Rb2SnBr2I2 (I4/mmm)
functional: LAK
V/N: 44.8 Å^3/atom

LuScRh2Te2 (P-4m2)
functional: PET-OMat-S (machine-learned potential)
V/N: 21.6 Å^3/atom